* TlMnCrS3 (space group P21/m): r2SCAN valence-band separation Ev1 − Ev2 within the VBM spin channel 0.02 eV
* KMn₂VCl₈ (space group C2/m): r2SCAN+U+rVV10 valence-band separation Ev1 − Ev2 within the VBM spin channel 0.00 eV
* ReP₂O₇ (space group P2₁): r2SCAN valence-band separation Ev1 − Ev2 within the VBM spin channel 0.00 eV
* Cs₅Am₂S₄ICl₈ (space group Immm): r2SCAN+rVV10 valence-band separation Ev1 − Ev2 within the VBM spin channel 0.00 eV